bilayer of α-In2Se3 (fourfold side down) on α-In2Se3 (fourfold side up) with its upper layer shifted 7/12 of the cell's long diagonal from AcBbA AcCbA stacking, sites lettered from the bottom, anions in capitals, AcBbA BaAcB is at 1/3 by r2SCAN+rVV10 (remark: not checked against measurements) → energy relative to AcBbA BaAcB stacking 9.92 meV per unit cell, interlayer spacing between the facing atomic planes 3.168 Å
gaseous PtOF, name: fluorooxoplatinum by ωB97M-V//ωB97X-D3(BJ) (remark: the doublet is spin-contaminated, so the true gap may differ much; a ground state's spin is unsure) → electronic energy of the doublet relative to the quartet 0.08 eV